First-principles data

DFT (PBEsol) predicts that a (010)-oriented surface of CdZnSeTe in Cc (4.3 Å thick film) has a surface energy of 0.3 J/m2. DFT (PBEsol) gives a (001)-oriented surface of CdZrF6 in Fm-3m (4.2 Å thick film) a surface energy of 0.3 J/m2. GAM gives the (100) surface of SrAgTaS4 in P21/m (11.8 Å film) a surface energy of 0.4 J/m2. r2SCAN meta-GGA predicts that the (010) surface of TiMoAl2 in Imm2 (6.3 Å film) has a surface energy of 2.0 J/m2.